DFT results

[HSE06] monoclinic O3SrTe [P21/c, monoclinic]: computed direct band gap = 4.82 eV, D_calc = 5.05 g/cc, energy above the convex hull of competing phases = 31 meV per atom; vs experiment: O3SrTe (phase not stated): density = 4.82 g/cm³
[HSE06] monoclinic FeNaS2 [C2/c, monoclinic]: computed direct band gap = 2.77 eV
[HSE06] rhombohedral GaInTe2 [R3m, rhombohedral]: computed direct band gap = 1.07 eV
[HSE06] monoclinic Ba2HfLa4Mg3O18Ta2 [P21/c, monoclinic]: computed direct band gap = 5.78 eV